Calculated properties

DFT (r2SCAN) run on tetragonal Ti₄PdAg₃ (No. 123) finished: formation energy per atom = -0.04 eV/atom
HISS run on Ti6O (P-31m), +1% uniaxial strain along [11-20] finished: calculated electronic band gap = 0.00 eV
SCAN+rVV10 run on tetragonal Ba₃Ga₂O₆ (No. 139) finished: hole effective mass (harmonic mean over directions) = 1.195 m_e
DFT (PBEsol) run on Zr2FeIn (P4/mmm) finished: bulk modulus = 114 GPa
PET-OMAD-S (machine-learned potential) run on tetragonal Li₃Zn (No. 139), same cell size and shape as Pd₃Zn finished: lowest optical phonon frequency at Γ (imaginary shown as negative) = 194.3 cm-1
DFT (PBEsol) run on tetragonal LiYSe₂ (No. 141), same cell size and shape as LiYS₂ (remark: without LO-TO splitting) finished: ω_max(Γ) = 258 cm-1
DFT (r2SCAN) run on Zn2Sb2O7 (C2/m) finished: hole effective mass (harmonic mean over directions) = 2.735 m_e, arithmetic mean of the Voigt and Reuss shear moduli = 25.94 GPa, Hill Young's modulus E_H = 70.14 GPa, ν_VRH = 0.352, isotropic aggregate V_P = 4.687 km s⁻¹
DFT (r2SCAN) run on YRuIr (Imma), -3% biaxial strain in the (001) plane finished: unit cell dimension a = 5.006 Å, unit-cell edge length b = 5.241 Å, c = 7.955 Å, theoretical density = 12.16 g/cm³, mean distance to the closest neighbouring atom = 2.705 Å, distance from iridium to the closest atom in its first coordination shell = 2.620 Å
DFT (PBEsol) run on RbKCaSnO4 (P2/m), +3% biaxial strain in the (001) plane, other dimensions held (remark: without LO-TO splitting) finished: ω_max(Γ) = 487 cm-1
DFT (r2SCAN) run on ScZnGaAl (Pmmm) finished: density of electronic states g(E) within roughly 0.2 eV on either side of the Fermi level = 0.280 states/eV per atom, Fermi-surface average of v_F = 8.132 10⁵ m/s, Drude ħω_p (rms average over x, y and z) = 5.693 eV, ρ × λ (directional average) = 13.84 10⁻¹⁶ Ω m²
PET-OMat-S+D3(BJ) (machine-learned potential) run on MgTiRhIn (F-43m) (remark: without LO-TO splitting) finished: ω_max(Γ) = 313 cm-1
r2SCAN+rVV10 run on tetragonal Fe₃Co₄Ge (No. 123), at 4 GPa finished: total magnetic moment per atom = 1.96 μB per atom